First-principles data

Within r2SCAN shifted to the HSE06 gap, SrCaPdO3 (Imm2) is found to have a refractive index at 589 nm (along a) of 2.10, a refractive index at 589 nm (along b) of 2.41 and a refractive index at 589 nm (along c) of 2.31.